We ran DFT (r2SCAN) on Eu$_{3}$Ni$_{6}$Si$_{2}$ (Im-3m) and found that its avg. Bader charge (Eu) is 1.10 e, its avg. Bader charge (Ni) is -0.43 e and its avg. Bader charge (Si) is -0.33 e.

We ran DFT (r2SCAN) on the 193Ir Mössbauer spectrum of YRuIrSi2 (I-4m2) and found that its Ir isomer shift relative to Ir metal is 0.15 mm/s.

When C$_{16}$H$_{17}$NO$_{5}$S (P-1) is calculated with r2SCAN+rVV10, the effective mass of electrons is 43.00 m_0.

We ran DFT (r2SCAN) on Ca$_{3}$Pd$_{2}$Ag (Cmmm) and found that its 450 nm reflectance is 52 %, its 550 nm reflectance is 70 %, its 633 nm reflectance is 79 % and its 650 nm reflectance is 79 %.

When Hf$_{2}$Ti$_{3}$C$_{4}$ (C2/m) is calculated with DFT (r2SCAN), the elastic stiffness constant C$_{44}$ is 149 GPa, the elastic stiffness constant C$_{55}$ is 160 GPa, the elastic stiffness constant C$_{66}$ is 140 GPa, the elastic stiffness constant C$_{15}$ is -3.1 GPa, the elastic stiffness constant C$_{25}$ is 6.8 GPa and the elastic stiffness constant C$_{35}$ is 31.6 GPa.

When CrPd3Au2 (Cmmm) is calculated with DFT (r2SCAN), the Cr 3d projected DOS at the Fermi level (states/eV per Cr atom) is 1.19, the Pd 4d projected DOS at the Fermi level (states/eV per Pd atom) is 0.57 and the Au 5d projected DOS at the Fermi level (states/eV per Au atom) is 0.16.

We ran DFT (r2SCAN) on Ca$_{2}$PdPt$_{3}$ (R-3m) and found that its average QTAIM atomic volume of Ca is 13.0 Å^3, its average QTAIM atomic volume of Pd is 19.3 Å^3 and its average QTAIM atomic volume of Pt is 22.3 Å^3.

We ran r2SCAN+U on manganese selenate (Cmcm) and found that its average QTAIM atomic volume of Mn is 10.1 Å^3, its average QTAIM atomic volume of Se is 8.4 Å^3 and its average QTAIM atomic volume of O is 15.2 Å^3.

When La$_{3}$YIr$_{2}$ (C2/m) is calculated with DFT (r2SCAN), the total spin moment M$_{spin}$ with spin–orbit coupling (SOC) is 0.26 μB per formula unit.

When Ga$_{3}$Al$_{11}$ (Immm) is calculated with DFT (r2SCAN), the ρλ along the worst axis is 13.1 ×10⁻¹⁶ Ω m².

We ran DFT (r2SCAN) on La$_{8}$CuZn$_{2}$ (C2/m) and found that its L* is 87, its redness (a*) is -2, its CIELAB b* (+ yellow, − blue) is 2 and its CIELAB chroma C* is 3.

When Fr$_{2}$NaCeI$_{6}$ (Fm-3m) is calculated with r2SCAN+U, the principal component of the electric field gradient at the francium site is 0.00 ×10²¹ V/m², the principal component of the electric field gradient at the sodium site is 0.00 ×10²¹ V/m², the principal component of the electric field gradient at the cerium site is 0.00 ×10²¹ V/m², the principal component of the electric field gradient at the iodine site is 10.5 ×10²¹ V/m², the iodine electric field gradient (EFG) asymmetry parameter is 0.00 and the I quadrupolar coupling constant C$_{Q}$ (absolute value) is 175 MHz.

When Ta$_{2}$Ru$_{3}$Ge$_{2}$ (R3m) is calculated with hybrid DFT (HSE06), the theoretical energy band gap is 0.90 eV.

We ran DFT (r2SCAN) on V$_{2}$W$_{4}$Mo (P1) and found that its cell volume per atom is 15.1 A^3/atom.

When Ta$_{3}$Nb$_{2}$W$_{4}$ (C2/m) is calculated with DFT (r2SCAN), the cell volume per atom is 16.9 A^3/atom.

When Ti$_{2}$RuS$_{4}$ (C2/m) is calculated with DFT (r2SCAN), the 450 nm reflectance is 36 %, the 550 nm reflectance is 40 %, the 633 nm reflectance is 42 % and the 650 nm reflectance is 42 %.

When La4Ag3Ga (P4/mmm) is calculated with DFT (r2SCAN), the cell volume per atom is 27.5 A^3/atom.

When CeAm5N6 (C2/m) is calculated with DFT (r2SCAN), the D(E$_{F}$) is 0.70 per eV per atom.

When NaO12Pu4 (P-1, #2) is calculated with r2SCAN+U, the net spin moment is 0.41 μB/atom.

When Ca$_{4}$Mg$_{3}$Ag (P4/mmm) is calculated with DFT (r2SCAN), the heat of formation is -0.12 eV per atom.

When La2PdAu3 (Pmm2) is calculated with DFT (r2SCAN), the unscreened Drude plasma frequency ħω_p is 4.41 eV, the minimum unscreened plasma energy over polarizations is 3.90 eV, the lowest plasmon frequency is 10.65 eV, the negative of the ratio of the real to the imaginary part of the permittivity at 633 nm is 0.36, the fraction of incident sunlight absorbed by an opaque specimen is 44 % and the fraction of daylight transmitted by a 10-nm-thick film is 44 %.

We ran DFT (r2SCAN) on Hf$_{8}$C$_{3}$N$_{2}$ (C2/m) and found that its principal component of the electric field gradient at the nitrogen site is -0.56 ×10²¹ V/m², its nitrogen electric field gradient (EFG) asymmetry parameter is 0.80, its N quadrupolar coupling constant C$_{Q}$ (absolute value) is 0.279 MHz and its highest N NQR frequency is 0.265 MHz.

We ran r2SCAN+rVV10 on Sr$_{3}$Y$_{4}$Te$_{8}$ (C2/m) and found that its D(E$_{F}$) is 0.30 per eV per atom.

We ran DFT (r2SCAN) on V$_{2}$Ni$_{9}$Al (P4/mmm) and found that its D(E$_{F}$) is 0.70 per eV per atom.